DFT results

tetragonal TiVC2(110) surface (P4/mmm), 12.6-Å-thick slab | PET-OMAD-S (machine-learned potential) | surface energy γ 1.60 J m-2
alpha-NaS (P-62m), (10-10) surface, 17.5 Å film | PBEsol | calculated direct band gap 1.123 eV
SrPd2P2 (I4/mmm), (100) surface, 4.2 Å film | PBEsol | surface energy γ 0.92 J m-2
wurtzite CdS (P63mc), (11-20) surface, 10.3 Å film | r2SCAN | ionization potential 6.32 eV; vs lab value: CdS (P63mc): ionisation energy 7.21 eV
rhombohedral SnGe(11-20) surface (R-3m), d_slab = 4.3 Å, hydrogen termination | PBEsol | ionization potential 4.94 eV
NbW4 (Fmmm) | MACE-MPA-0 (machine-learned potential) | incompressibility 329 GPa
PbCdI4 (R-3m), neutral Cd vacancy, 24-atom cell | PBE+D3(BJ) | mean radial shift ⟨Δr⟩ of the defect's first neighbours (negative if inward) 0.005 Å | maximum change in position of a host atom 0.058 Å
MgZnO2 (R-3m), N substituting for O, 1 in 14 | PBEsol | total spin moment m_s of the cell 1 μ_B
trigonal Ga4PAsSb2 (P3m1) | PBEsol | a 4.115 Å | c-axis length 13.57 Å
rock-salt InN(110) surface, 8.2-Å-thick slab | PBE | DOS within ~0.2 eV of E_F 0.286 states/eV per atom
orthorhombic Sn3Si (Fmm2) | PBEsol | incompressibility 40 GPa
CaZn2AsSb (P3m1) | MACE-MPA-0 (machine-learned potential) | cell volume per atom 23.9 Å3/atom